La-Nb co-doped m-ZrO2 (P21/c), 6.25 cat% La and 6.25 cat% Nb (film constrained in plane to the (001) net of the polar phase, biaxially strained by +2%, own lowest-energy orientation, alloy modeled by one Zr28La2Nb2O64 SQS) was studied in PBEsol (remark: not checked against measurements), where its relative energy (polar Pca2_1 film = 0) equals -63.0 meV per formula unit. wurtzite-type AlN with magnesium substituted on 16.7% and zirconium on 16.7% of the cation sites ((0001)-oriented film at -2% epitaxial strain, biaxial, one Al32Mg8Zr8N48 special quasirandom structure, uniform switching through the hexagonal layered (h-BN-type) phase) was studied in LDA (remark: the same calculation in r2SCAN+rVV10 missed its lab check; real films switch at far lower fields), where its intrinsic switching field from the maximum slope of the energy path, forward equals 30.7 MV/cm and its ideal coercive field from the steepest point of the switching energy profile, backward equals 29.9 MV/cm. Within transition-state theory on HSE06-D3(BJ)//r2SCAN+rVV10, the etch step *OH + *OH → *O + H2O(g) (H2O forming from OH and a neighbouring OH; once the site has reacted with 2 HCl) on bare rutile-phase TiO2(110) slab (1.15 nm² slab cell) (remark: not checked against measurements; sensitive to the slab's thickness; the initial surface may have a lower form; the products lie above the transition state) is found to have a log10 of the rate constant of the barrier-crossing step at 25 °C, with k in s⁻¹ of -11.5, a log10 of the rate constant of the barrier-crossing step at 250 °C, with k in s⁻¹ of -1.0 and a log10 of the rate constant of the barrier-crossing step at 600 °C, with k in s⁻¹ of 4.6. Within r2SCAN on HSE06 geometries, a substitutional vanadium impurity at the silicon site in sinoite (disilicon dinitride oxide) (charge 0, spin 1/2, about C1 symmetry, nucleus: V with 1 O at 1.75 Å and 3 N at 1.84 to 1.85 Å, part of the defect and with the most spin) (remark: not checked against measurements) is found to have a ⁵¹V nuclear quadrupole coupling constant (NQCC) of -6.14 MHz. the gas-phase dissociative electron attachment e⁻ + MnCp(CO)(N2) → Mn(CO)(N2) + Cp⁻ was studied in r2SCAN-D4//ωB97X-D3(BJ) (remark: not checked against measurements; a ground state's spin is unsure), where its E_th (thermochemical, 0 K) equals 1.63 eV. Within DD-r2SCAN, a substitutional technetium impurity at the gallium site in zinc-blende gallium arsenide [F-43m] (total magnetic moment 1 μB for q = +1 and 0 μB for q = 0) is found to have a trap level E_t − E_v (+1/0) of 0.19 eV and a trap depth E_c − E_t (+1/0) of 1.15 eV. A substitutional magnesium impurity at the tantalum site in tantalum carbide [Fm-3m] was studied in optB86b-vdW on r2SCAN geometries (remark: not checked against measurements), where its Mg impurity formation energy, referenced to bulk Mg and bulk Ta equals 1.36 eV. Within HSE06 on r2SCAN geometries, an O atom (bonded to 2 In and 1 Ga at 1.80 to 2.25 Å) in amorphous In-Ga oxide (In:Ga = 1:2) (defect-free, quenched sample 6) (remark: such values missed their lab check; a learned potential made the glass) is found to have an oxygen-17 quadrupolar coupling C_Q of 4.63 MHz. S diffusion along the coincidence interface of Cu(111) with N-terminated WC-type TaN(0001) (commensurate 4:3 interface supercell, rotated 30°, TaN strained -0.6%/-0.6%) was studied in PBEsol (remark: the same calculation in r2SCAN missed its lab check; an idealized interface), where its energy of the segregated solute minus that at its most stable site in bulk Cu equals -0.15 eV. A substitutional nitrogen impurity at the selenium site in 2H-tungsten diselenide [P6_3/mmc] (C_3v-symmetric center with charge 0, 2H host at measured lattice parameters) was studied in r2SCAN, where its average distance between the defect N atom and 3 neighboring W atoms equals 2.005 angstrom and its net μ_spin equals 1 Bohr magnetons. a single Ag interstitial in amorphous sp² BN (charge state -1, ground-state site in each structural model, averaged over models) was studied in r2SCAN (remark: this method missed its lab check; the glass is a bond-switching model; the guest binds to a flaw of the glass in some cells; charge or spin leaves the guest in some cells), where its d_NN of Ag equals 2.22 angstrom. the oxidation of the Si–H bond in the silicon cluster model Si(SiH3)3–H by aqueous H2O2 (one-step oxidation pathway at c_etchant = 1 M, model with 3 additional explicit H₂O) was studied in ωB97M-V/SMD//B3LYP-D4 (remark: this method missed its lab check), where its largest free energy barrier at 25 °C measured from the reactants or any preceding minimum equals 147.4 kJ/mol, its log₁₀(k_TST/s⁻¹) per bond (25 °C, [etchant] = 1 M) equals -13.0 and its base-10 logarithm of the second-order rate constant per bond in L/(mol·s) from the Eyring equation at 25 °C and infinite dilution equals -13.0.